{"formula": "BaPd2Sn2", "sg": "P4/nmm", "case": "(100) surface, 9.5 Å film", "xc": "r2SCAN+D3(BJ)-ATM", "density of electronic states g(E) within roughly 0.2 eV on either side of the Fermi level [states/eV per atom]": 0.561}
{"formula": "trigonal TaPtSe2Te2", "sg": "P-3m1", "case": "neutral missing selenium atom (V_Se), 24-atom host supercell", "xc": "HSE12s", "density of electronic states g(E) within roughly 0.4 eV on either side of the Fermi level [states/eV per atom]": 0.403}
{"formula": "K2RuBr6", "sg": "C2/m", "case": "(110) surface, 11.7 Å film", "xc": "HSE06", "max. atomic spin moment m_s [Bohr magnetons]": 1.604}
{"formula": "BaSrAl4O8", "sg": "P1", "xc": "SevenNet-0+D3(BJ) (machine-learned potential)", "Debye temperature Θ_D from the average sound velocity [K]": 443.6}
{"formula": "orthorhombic TiCu2", "sg": "Cmcm", "case": "(010)-oriented surface, film thickness 4.5 Å", "xc": "PBEsol+DMFT", "largest paramagnetic-state d-shell local moment at long times [Bohr magnetons]": 0.262, "largest instantaneous d-electron local moment [Bohr magnetons]": 1.713}
{"formula": "stannite Zn2CuGaS4", "xc": "GGA-PBEsol", "average electron effective mass [m_e]": 0.15}
{"formula": "orthorhombic NaCN4H3O", "sg": "Pmma", "case": "phosphorus incorporated on the carbon sublattice (P_C), on 1 of 4 sublattice sites", "xc": "HSE06+D3", "a-axis length [Å]": 6.496, "unit cell dimension b [Å]": 5.824, "unit-cell edge length c [Å]": 5.567, "⟨d_NN⟩ at the dopant site [Å]": 1.426, "change in cell volume per atom [%]": 2.969}
{"formula": "MgRh3B", "sg": "Amm2", "case": "neutral B interstitial, 30-atom cell", "xc": "GGA-PBEsol", "density of electronic states g(E) within roughly 0.4 eV on either side of the Fermi level [states/eV per atom]": 0.587}
{"formula": "rhombohedral Ti3WRu4", "sg": "R-3m", "case": "(11-20)-oriented surface, film thickness 10.8 Å", "xc": "HSE06", "density of electronic states g(E) within roughly 0.2 eV on either side of the Fermi level [states/eV per atom]": 0.389}
{"formula": "monoclinic Ca5MgS6", "sg": "C2/m", "xc": "HSE06", "calculated maximum gap around the Fermi energy [eV]": 3.551, "calculated E_LUMO − E_HOMO [eV]": 3.551}
{"formula": "hexagonal Zr4NiC3", "sg": "P63/mmc", "xc": "r2SCAN+rVV10", "density of electronic states g(E) within roughly 0.4 eV on either side of the Fermi level [states/eV per atom]": 0.301}
{"formula": "orthorhombic AuAg2", "sg": "Fddd", "case": "copper incorporated on the gold sublattice (Cu_Au), on 1 of 8 sublattice sites", "xc": "rev-vdW-DF2", "remark": "doubtful: it includes the strain energy of another functional's geometry", "energy of substitution [eV]": 0.4}
{"formula": "kagome-staircase Ni3V2O8", "case": "gallium incorporated on the vanadium sublattice (Ga_V), on 1 of 4 sublattice sites", "xc": "HSE06", "remark": "doubtful: it includes the strain energy of another functional's geometry", "energy of substitution [eV]": 6.2}
{"formula": "tetragonal Hf2AlGe4", "sg": "P-4m2", "case": "niobium incorporated on the hafnium sublattice (Nb_Hf), on 1 of 8 sublattice sites", "xc": "rev-vdW-DF2", "remark": "doubtful: it includes the strain energy of another functional's geometry", "energy of substitution [eV]": 0.6}
{"formula": "PdSnF6", "sg": "P-31c", "case": "Cr substituting for Pd, 1 in 6", "xc": "GGA-PBEsol", "density of electronic states g(E) within roughly 0.4 eV on either side of the Fermi level [states/eV per atom]": 0.188, "degree of spin polarisation around E_F [%]": -99.63, "max. atomic spin moment m_s [Bohr magnetons]": 2.534}
{"formula": "rhombohedral Mn3Fe4", "sg": "R3", "xc": "rMS-RPBEl", "density of electronic states g(E) within roughly 0.4 eV on either side of the Fermi level [states/eV per atom]": 0.994, "degree of spin polarisation around E_F [%]": 43.03, "max. atomic spin moment m_s [Bohr magnetons]": 2.302}
{"formula": "orthorhombic Pb3O4", "sg": "Pbam", "case": "tellurium incorporated on the lead sublattice (Te_Pb) (site 1 of 2), 16.7% Te substitution", "xc": "MVS", "calculated maximum gap around the Fermi energy [eV]": 0.923, "calculated E_LUMO − E_HOMO [eV]": 0.923, "experimental value": "undoped Pb3O4 (red lead, P42/mbc): band gap 2.25 eV"}
{"formula": "tetragonal MgHf2Ni2", "sg": "P4/mbm", "case": "(100)-oriented surface, film thickness 3.6 Å", "xc": "GGA-PBEsol", "density of electronic states g(E) within roughly 0.2 eV on either side of the Fermi level [states/eV per atom]": 0.863}
{"formula": "D03 Fe3Al", "case": "germanium incorporated on the aluminum sublattice (Ge_Al), on 1 of 8 sublattice sites", "xc": "GGA-PBEsol", "density of electronic states g(E) within roughly 0.4 eV on either side of the Fermi level [states/eV per atom]": 1.008, "degree of spin polarisation around E_F [%]": -17.84, "max. atomic spin moment m_s [Bohr magnetons]": 2.387}
{"formula": "tetragonal Ba4BiSe2", "sg": "I41/amd", "case": "sulfur incorporated on the selenium sublattice (S_Se), on 1 of 8 sublattice sites", "xc": "r²SCAN", "a-axis length [Å]": 10.65, "unit-cell edge length c [Å]": 10.45, "average bond length at the dopant site (6 nearest neighbors) [Å]": 3.222, "change in cell volume per atom [%]": -0.707}
{"formula": "tetragonal Sc2MoO6", "sg": "P42/mnm", "case": "neutral scandium antisite on the molybdenum site (Sc_Mo), 36-atom host supercell", "xc": "r²SCAN", "cell spin magnetic moment [Bohr magnetons]": 2.943, "max. atomic spin moment m_s [Bohr magnetons]": 0.497}
{"formula": "orthorhombic BaGe2", "sg": "Pnma", "case": "lead incorporated on the germanium sublattice (Pb_Ge) (site 3 of 3), on 1 of 32 sublattice sites", "xc": "HSE06", "a-axis length [Å]": 9.220, "unit cell dimension b [Å]": 6.864, "unit-cell edge length c [Å]": 11.71, "average bond length at the dopant site (3 nearest neighbors) [Å]": 2.789, "change in cell volume per atom [%]": 1.008}
{"formula": "2H-YCuO2", "case": "germanium incorporated on the copper sublattice (Ge_Cu), on 1 of 8 sublattice sites", "xc": "r²SCAN", "a-axis length [Å]": 3.549, "unit-cell edge length c [Å]": 11.23, "average bond length at the dopant site (2 nearest neighbors) [Å]": 1.881, "change in cell volume per atom [%]": 0.047}
{"formula": "NbWMo2", "sg": "P4/mmm", "case": "neutral Nb vacancy, 32-atom cell, from the pure elements", "xc": "PET-MAD-S 1.6 (machine-learned potential)", "defect formation energy [eV]": 4.1}
{"formula": "Rb2TeAt6", "sg": "I4/m", "case": "(101) surface, 13.5 Å film", "xc": "HSE06", "ionization potential [eV]": 6.0}
{"formula": "C49 ZrSi2", "case": "iron incorporated on the silicon sublattice (Fe_Si) (next to 2 Si and 6 Zr), on 1 of 36 sublattice sites", "xc": "LDA", "remark": "doubtful: it includes the strain energy of another functional's geometry", "energy of substitution [eV]": 1.4}
{"formula": "tetragonal CaNiSb2", "sg": "P4/nmm", "case": "(100)-oriented surface, film thickness 8.6 Å", "xc": "HISS", "calculated bandgap [eV]": 0.0}
{"formula": "cubic RuCuZn2", "sg": "Fm-3m", "xc": "r²SCAN", "calculated bandgap [eV]": 0.0}
{"formula": "B20 RuSi", "case": "nickel incorporated on the silicon sublattice (Ni_Si), on 1 of 16 sublattice sites", "xc": "GGA-PBEsol", "remark": "doubtful: the moment doesn't fit the electron count, so bands are partly filled on this k-mesh", "calculated E_LUMO − E_HOMO [eV]": 0.000}
{"formula": "tetragonal Cd4ZnTe5", "sg": "I-4", "case": "(100)-oriented surface, film thickness 20.2 Å", "xc": "r²SCAN", "E_surf [J m⁻²]": 0.5}
{"formula": "CoAgAl5", "sg": "Cm", "xc": "PBEsol+DMFT", "largest paramagnetic-state d-shell local moment at long times [Bohr magnetons]": 0.342, "largest instantaneous d-electron local moment [Bohr magnetons]": 1.381, "ratio of the quasiparticle effective mass to the band mass": 1.421}
{"formula": "YMn2Al5", "sg": "I4/mmm", "case": "neutral Mn vacancy, 32-atom cell", "xc": "HSE06", "density of electronic states g(E) within roughly 0.4 eV on either side of the Fermi level [states/eV per atom]": 0.327, "degree of spin polarisation around E_F [%]": -31.00, "cell spin magnetic moment [Bohr magnetons]": 24.07, "max. atomic spin moment m_s [Bohr magnetons]": 3.772}